Simulation summary

Calculations on C10H15N5O4 (P21) with r2SCAN+rVV10 shifted to the HSE06 gap yield a threshold energy for direct absorption of 1 per micrometer of 4.51 eV, a theoretical excess of the optical onset over the energy gap of 0.24 eV, a threshold energy for direct absorption of 10 per micrometer of 4.59 eV, an α_dir(589 nm) of 0.00 per μm and an ideal solar cell efficiency for a 0.5 μm thick absorber with direct absorption only of 0.0 %.

With r2SCAN shifted to the HSE06 gap, we obtain for KLiHfF₆ (P3̄1c, trigonal) a threshold energy for direct absorption of 1 per micrometer of 9.90 eV, a theoretical excess of the optical onset over the energy gap of 0.13 eV, a threshold energy for direct absorption of 10 per micrometer of 10.13 eV, an α_dir(589 nm) of 0.00 per μm and an ideal solar cell efficiency for a 0.5 μm thick absorber with direct absorption only of 0.0 %.

Calculations on CsNa₂TlCl₆ (R3, rhombohedral) with r2SCAN+rVV10 shifted to the HSE06 gap yield a threshold energy for direct absorption of 1 per micrometer of 3.42 eV, a theoretical excess of the optical onset over the energy gap of 0.03 eV, a threshold energy for direct absorption of 10 per micrometer of 3.73 eV, an α_dir(589 nm) of 0.00 per μm and an ideal solar cell efficiency for a 0.5 μm thick absorber with direct absorption only of 1.6 %.

Calculations on RbKCdF₄ (I4mm, tetragonal) with r2SCAN shifted to the HSE06 gap yield a threshold energy for direct absorption of 1 per micrometer of 7.08 eV, a theoretical excess of the optical onset over the energy gap of 1.21 eV, a threshold energy for direct absorption of 10 per micrometer of 7.56 eV, an α_dir(589 nm) of 0.00 per μm and an ideal solar cell efficiency for a 0.5 μm thick absorber with direct absorption only of 0.0 %.

Calculations on K₂Na₂P₂S₆ (C2/m, monoclinic) with r2SCAN+rVV10 shifted to the HSE06 gap yield a threshold energy for direct absorption of 1 per micrometer of 4.66 eV, a theoretical excess of the optical onset over the energy gap of 0.54 eV, a threshold energy for direct absorption of 10 per micrometer of 4.94 eV, an α_dir(589 nm) of 0.00 per μm and an ideal solar cell efficiency for a 0.5 μm thick absorber with direct absorption only of 0.0 %.

Calculations on Pb2Nb2O3(SeO3)4 (C2/c) with r2SCAN shifted to the HSE06 gap yield a threshold energy for direct absorption of 1 per micrometer of 3.90 eV, a theoretical excess of the optical onset over the energy gap of 0.05 eV, a threshold energy for direct absorption of 10 per micrometer of 4.85 eV, an α_dir(589 nm) of 0.00 per μm and an ideal solar cell efficiency for a 0.5 μm thick absorber with direct absorption only of 0.1 %.

Calculations on K₂MgB₄N₄H₂₀ (I4₁/a, tetragonal) with r2SCAN shifted to the HSE06 gap yield a threshold energy for direct absorption of 1 per micrometer of 6.61 eV, a theoretical excess of the optical onset over the energy gap of 0.29 eV, a threshold energy for direct absorption of 10 per micrometer of 7.44 eV, an α_dir(589 nm) of 0.00 per μm and an ideal solar cell efficiency for a 0.5 μm thick absorber with direct absorption only of 0.0 %.

Calculations on HfSnBr₆ (P3̄1c, trigonal) with r2SCAN+rVV10 shifted to the HSE06 gap yield a threshold energy for direct absorption of 1 per micrometer of 3.48 eV, a theoretical excess of the optical onset over the energy gap of 0.04 eV, a threshold energy for direct absorption of 10 per micrometer of 3.48 eV, an α_dir(589 nm) of 0.00 per μm and an ideal solar cell efficiency for a 0.5 μm thick absorber with direct absorption only of 1.4 %.

Calculations on Pb₉O₄Br₁₀ (P4/n, tetragonal) with r2SCAN shifted to the HSE06 gap + spin-orbit coupling yield a threshold energy for direct absorption of 1 per micrometer of 3.18 eV, a theoretical excess of the optical onset over the energy gap of 0.13 eV, a threshold energy for direct absorption of 10 per micrometer of 3.45 eV, an α_dir(589 nm) of 0.00 per μm and an ideal solar cell efficiency for a 0.5 μm thick absorber with direct absorption only of 2.9 %.

With r2SCAN+rVV10 shifted to the HSE06 gap, we obtain for C₁₄H₁₅NO₂ (Aea2, orthorhombic) a threshold energy for direct absorption of 1 per micrometer of 3.42 eV, a theoretical excess of the optical onset over the energy gap of 0.04 eV, a threshold energy for direct absorption of 10 per micrometer of 3.93 eV, an α_dir(589 nm) of 0.00 per μm and an ideal solar cell efficiency for a 0.5 μm thick absorber with direct absorption only of 1.6 %.

With r2SCAN+rVV10 shifted to the HSE06 gap, we obtain for Cs(NH₃)OH (C2/m, monoclinic) a threshold energy for direct absorption of 1 per micrometer of 5.78 eV, a theoretical excess of the optical onset over the energy gap of 0.29 eV, a threshold energy for direct absorption of 10 per micrometer of 6.60 eV, an α_dir(589 nm) of 0.00 per μm and an ideal solar cell efficiency for a 0.5 μm thick absorber with direct absorption only of 0.0 %.

Calculations on RbK2SbF6 (R3) with r2SCAN shifted to the HSE06 gap yield a threshold energy for direct absorption of 1 per micrometer of 5.90 eV, a theoretical excess of the optical onset over the energy gap of 0.01 eV, a threshold energy for direct absorption of 10 per micrometer of 6.02 eV, an α_dir(589 nm) of 0.00 per μm and an ideal solar cell efficiency for a 0.5 μm thick absorber with direct absorption only of 0.0 %.

With r2SCAN+U shifted to the HSE06 gap, we obtain for Ba₃FeRhO₆ (R3̄c, rhombohedral) a threshold energy for direct absorption of 1 per micrometer of 3.04 eV, a theoretical excess of the optical onset over the energy gap of 0.04 eV, a threshold energy for direct absorption of 10 per micrometer of 3.40 eV, an α_dir(589 nm) of 0.00 per μm and an ideal solar cell efficiency for a 0.5 μm thick absorber with direct absorption only of 4.1 %.

Calculations on K₂Ag₂GeS₄ (Fddd, orthorhombic) with r2SCAN shifted to the HSE06 gap yield a threshold energy for direct absorption of 1 per micrometer of 3.17 eV, a theoretical excess of the optical onset over the energy gap of 0.38 eV, a threshold energy for direct absorption of 10 per micrometer of 3.68 eV, an α_dir(589 nm) of 0.00 per μm and an ideal solar cell efficiency for a 0.5 μm thick absorber with direct absorption only of 2.6 %.

Calculations on Na₃Ag₃W₂O₆F₆ (R3̄, rhombohedral) with r2SCAN shifted to the HSE06 gap yield a threshold energy for direct absorption of 1 per micrometer of 4.41 eV, a theoretical excess of the optical onset over the energy gap of 0.39 eV, a threshold energy for direct absorption of 10 per micrometer of 4.63 eV, an α_dir(589 nm) of 0.00 per μm and an ideal solar cell efficiency for a 0.5 μm thick absorber with direct absorption only of 0.0 %.

Calculations on C26H36N2O4 (P-1) with r2SCAN+rVV10 shifted to the HSE06 gap yield a threshold energy for direct absorption of 1 per micrometer of 3.49 eV, a theoretical excess of the optical onset over the energy gap of 0.00 eV, a threshold energy for direct absorption of 10 per micrometer of 3.58 eV, an α_dir(589 nm) of 0.00 per μm and an ideal solar cell efficiency for a 0.5 μm thick absorber with direct absorption only of 1.3 %.

With r2SCAN shifted to the HSE06 gap, we obtain for Na₄NpO₅ (I4/m, tetragonal) a threshold energy for direct absorption of 1 per micrometer of 5.05 eV, a theoretical excess of the optical onset over the energy gap of 0.89 eV, a threshold energy for direct absorption of 10 per micrometer of 5.21 eV, an α_dir(589 nm) of 0.00 per μm and an ideal solar cell efficiency for a 0.5 μm thick absorber with direct absorption only of 0.0 %.

Calculations on CuIn2F8 (C2/m) with r2SCAN shifted to the HSE06 gap yield a threshold energy for direct absorption of 1 per micrometer of 4.75 eV, a theoretical excess of the optical onset over the energy gap of 0.27 eV, a threshold energy for direct absorption of 10 per micrometer of 4.84 eV, an α_dir(589 nm) of 0.00 per μm and an ideal solar cell efficiency for a 0.5 μm thick absorber with direct absorption only of 0.0 %.

Calculations on TiGe₂O₆ (C2/c, monoclinic) with r2SCAN shifted to the HSE06 gap yield a threshold energy for direct absorption of 1 per micrometer of 5.32 eV, a theoretical excess of the optical onset over the energy gap of 0.20 eV, a threshold energy for direct absorption of 10 per micrometer of 5.43 eV, an α_dir(589 nm) of 0.00 per μm and an ideal solar cell efficiency for a 0.5 μm thick absorber with direct absorption only of 0.0 %.

With r2SCAN shifted to the HSE06 gap + spin-orbit coupling, we obtain for laurionite-type Pb(OH)Br a threshold energy for direct absorption of 1 per micrometer of 3.78 eV, a theoretical excess of the optical onset over the energy gap of 0.03 eV, a threshold energy for direct absorption of 10 per micrometer of 4.10 eV, an α_dir(589 nm) of 0.00 per μm and an ideal solar cell efficiency for a 0.5 μm thick absorber with direct absorption only of 0.3 %.

Calculations on KCoScBr₆ (C2, monoclinic) with r2SCAN+U+rVV10 shifted to the HSE06 gap yield a threshold energy for direct absorption of 1 per micrometer of 3.96 eV, a theoretical excess of the optical onset over the energy gap of 0.07 eV, a threshold energy for direct absorption of 10 per micrometer of 4.63 eV, an α_dir(589 nm) of 0.00 per μm and an ideal solar cell efficiency for a 0.5 μm thick absorber with direct absorption only of 0.0 %.

Calculations on Ca₂GaTaO₆ (P2₁/c, monoclinic) with r2SCAN shifted to the HSE06 gap yield a threshold energy for direct absorption of 1 per micrometer of 6.24 eV, a theoretical excess of the optical onset over the energy gap of 0.17 eV, a threshold energy for direct absorption of 10 per micrometer of 6.33 eV, an α_dir(589 nm) of 0.00 per μm and an ideal solar cell efficiency for a 0.5 μm thick absorber with direct absorption only of 0.0 %.

With r2SCAN shifted to the HSE06 gap, we obtain for YHO (R-3m) a threshold energy for direct absorption of 1 per micrometer of 4.94 eV, a theoretical excess of the optical onset over the energy gap of 0.87 eV, a threshold energy for direct absorption of 10 per micrometer of 5.06 eV, an α_dir(589 nm) of 0.00 per μm and an ideal solar cell efficiency for a 0.5 μm thick absorber with direct absorption only of 0.0 %.

Calculations on Zn2NiTa2O8 (C2/c) with r2SCAN+U shifted to the HSE06 gap yield a threshold energy for direct absorption of 1 per micrometer of 5.34 eV, a theoretical excess of the optical onset over the energy gap of 0.59 eV, a threshold energy for direct absorption of 10 per micrometer of 5.58 eV, an α_dir(589 nm) of 0.00 per μm and an ideal solar cell efficiency for a 0.5 μm thick absorber with direct absorption only of 0.0 %.